DFT-PBE gives a (0001)-oriented beta-Si3N4 surface [P63/m, hexagonal] (4.4 Å thin film) (remark: doubtful: it includes the strain energy of another functional's geometry) a surface energy per unit area of 2.79 J/m2. Experimentally, Si3N4 (phase not stated) has a mean surface energy of 1.8 J/m² (clean powder surface). vdW-DF-C09 predicts that Sn2Ge3 [C2/m] (remark: doubtful) has a DOS within ~0.2 eV of E_F of 0.063 states/eV per atom. DFT-PBEsol gives TaNb2C3 [P-3m1, trigonal] (remark: without LO-TO splitting) a highest optical phonon frequency at Γ of 666 cm⁻¹. revPBE predicts that a neutral missing vanadium atom (Va_V) in TiVCu3In3 [P4mm, tetragonal] (32-atom supercell, referenced to the pure elements) (remark: doubtful: it includes the strain energy of another functional's geometry) has a ΔE_f of -1.13 eV. DFT (LDA) predicts that a (010)-oriented HfZrO4 surface [Pc, monoclinic] (15.1 Å thin film) has an ionization potential of 7.22 eV. PBE+D3(BJ) gives a nanosheet of HfSSe [P3m1, trigonal] (3-layer slab) a cleavage energy of 0.45 J/m2. DFT (LDA) predicts that a (010)-oriented GeSc2SeTe3 surface [Imm2, orthorhombic] (8.7 Å thin film) has a CBM depth below vacuum of 4.44 eV. r2SCAN+D3(BJ) gives a nanosheet of Sb4Se3Te3 [C2/m, monoclinic] (2-layer slab) an average nearest-neighbor distance of 2.884 Å, a distance between the outermost atomic planes of 17.31 Å and a mean interlayer distance of 10.07 Å. DFT-PBEsol predicts that a neutral missing Zn atom (v_Zn) in ZnO [P42/mnm, tetragonal] (32-atom simulation cell) has a total spin moment m_s of the cell of 1.925 Bohr magnetons and a largest on-site spin moment of 0.318 Bohr magnetons. SevenNet-0 (machine-learned potential) gives Sc2Pb4NbBiO12 [Pmm2, orthorhombic] a maximum phonon frequency at Γ (simulation cell) of 748.6 cm⁻¹. DFT-PBEsol gives a neutral missing Ge atom (v_Ge) (site 4 of 5) in SnSi4Ge5 [Cm, monoclinic] (30-atom supercell, referenced to the pure elements) a ΔE_f of 2.71 eV. DFT-HSE06 gives a sheet of InOCl [Pmmn] (2 layers) a computed E_g (direct) of 4.248 eV.